First-principles data

AlB$_{2}$N$_{2}$P (space group #44)
functional: PBEsol
remark: without LO-TO splitting
highest-frequency Γ mode without LO–TO splitting: 1246 cm⁻¹

PtPdSi2 (space group P21/m)
functional: PET-OMat-S (machine-learned potential)
remark: without LO-TO splitting
highest-frequency Γ mode without LO–TO splitting: 386 cm⁻¹

Hf$_{3}$CN$_{2}$ (space group #164)
functional: PBE
remark: without LO-TO splitting
highest-frequency Γ mode without LO–TO splitting: 599 cm⁻¹

TaW$_{2}$Ge$_{2}$Si$_{4}$ (space group #8)
functional: MACE-MPA-0 (machine-learned potential)
remark: without LO-TO splitting
highest-frequency Γ mode without LO–TO splitting: 364 cm⁻¹

Ag$_{2}$NiSn (space group #129)
functional: SevenNet-0 (machine-learned potential)
remark: doubtful: it relaxed to a cell whose proportions differ from the given one's by over 8%; without LO-TO splitting
highest-frequency Γ mode without LO–TO splitting: 185 cm⁻¹

AuCuSn$_{8}$ (space group #21)
functional: MACE-MPA-0 (machine-learned potential)
remark: without LO-TO splitting
highest-frequency Γ mode without LO–TO splitting: 130 cm⁻¹

Fe$_{6}$AlAsN$_{2}$ (space group #121)
functional: PET-OMat-S (machine-learned potential)
remark: without LO-TO splitting
highest-frequency Γ mode without LO–TO splitting: 601 cm⁻¹

TaW$_{2}$N$_{3}$ (space group #189)
functional: PET-OMat-S (machine-learned potential)
remark: without LO-TO splitting
highest-frequency Γ mode without LO–TO splitting: 570 cm⁻¹

MnFe2Ni9 (space group P-3m1)
functional: MEAM (force field)
remark: without LO-TO splitting
highest-frequency Γ mode without LO–TO splitting: 309 cm⁻¹

Na$_{2}$CoRuO$_{4}$ (space group #12)
functional: PET-OMat-S (machine-learned potential)
remark: without LO-TO splitting
highest-frequency Γ mode without LO–TO splitting: 529 cm⁻¹

TaWGe$_{2}$Si$_{2}$ (space group #12)
functional: PBE
remark: without LO-TO splitting
highest-frequency Γ mode without LO–TO splitting: 344 cm⁻¹

GaAl$_{4}$P$_{5}$ (space group #160)
functional: PBE
remark: without LO-TO splitting
highest-frequency Γ mode without LO–TO splitting: 463 cm⁻¹